DFT results

Bi₂O₃ (bismuth sesquioxide) (No. 227) by DD-RSH-CAM with spin-orbit coupling → computed DD-RSH-CAM direct–fundamental gap difference Eg,dir − Eg 0.12 eV
delafossite copper(I) ferrite by r2SCAN → density 5.55 g/cm³, decomposition energy ΔEd (compound minus competing phases) 32 meV atom⁻¹, E_coh per atom 4.78 eV per atom [observed: density 5.52 g/cm³ (delafossite, calculated from cell of artificial material, X-ray density)]